Computed values

| Formula | Symmetry | System | Theory | Remark | Result |
|---|---|---|---|---|---|
| Ga2ZnSe4 | I-4 | on the lattice of ZnIn2Se4 | GGA-PBEsol | - | mean distance to the nearest neighbour 2.478 Å; mean distance from the Ga site to its 4 nearest neighbours 2.472 Å |
| wulfenite (MoPbO4) | I41/a | on the lattice of BaMoO4 | GGA-PBEsol | - | mean distance to the nearest neighbour 1.943 Å; mean distance from the Pb site to its 8 nearest neighbours 2.726 Å |
| hcp Hf | - | +1.5% shear strain between [0001] and [11-20] | GGA-PBEsol | - | mean distance to the nearest neighbour 3.076 Å; shortest distance from Hf to its first shell of neighbours 3.076 Å; longest distance from Hf to its first shell of neighbours 3.160 Å |
| cubic AlAs | - | +4.5% uniaxial strain along [001], other dimensions held | GGA-PBEsol | - | mean distance to the nearest neighbour 2.497 Å; shortest distance from As to its first shell of neighbours 2.497 Å; longest distance from As to its first shell of neighbours 2.497 Å |
| NbTiC2 | R-3m | on the lattice of TiCrC2 | r²SCAN | - | mean distance to the nearest neighbour 2.080 Å; mean distance from the Nb site to its 6 nearest neighbours 2.120 Å |
| beta-brass (ZnCu) | Pm-3m | +2% biaxial strain in the (111) plane, other dimensions held | GGA-PBEsol | - | mean distance to the nearest neighbour 2.520 Å; shortest distance from Zn to its first shell of neighbours 2.520 Å; longest distance from Zn to its first shell of neighbours 2.564 Å |
| 1T-NbTe2 | P-3m1 | on the lattice of PdTe2 | GGA-PBEsol | - | mean distance to the nearest neighbour 2.757 Å; mean distance from the Nb site to its 6 nearest neighbours 2.757 Å |
| GaInPSb | P4mm | on the lattice of InGaAsSb | r²SCAN | - | mean distance to the nearest neighbour 2.624 Å; mean distance from the P site to its 5 nearest neighbours 2.718 Å |
| HgF2 | Fm-3m | on the lattice of CdF2 | GGA-PBEsol | - | mean distance to the nearest neighbour 2.337 Å; mean distance from the Hg site to its 8 nearest neighbours 2.337 Å |
| Al2InAs2Sb | I-4m2 | on the lattice of GaAl2As2Sb | GGA-PBEsol | - | mean distance to the nearest neighbour 2.483 Å; mean distance from the In site to its 4 nearest neighbours 2.575 Å |
| ZrTiC2 | I41/amd | on the lattice of HfZrC2 | GGA-PBEsol | - | mean distance to the nearest neighbour 2.282 Å; mean distance from the Ti site to its 6 nearest neighbours 2.303 Å |
| NaTl-type GaLi | - | -3% biaxial strain in the (001) plane, other dimensions held | GGA-PBEsol | doubtful | mean distance to the nearest neighbour 2.611 Å; shortest distance from Ga to its first shell of neighbours 2.611 Å; longest distance from Ga to its first shell of neighbours 2.611 Å |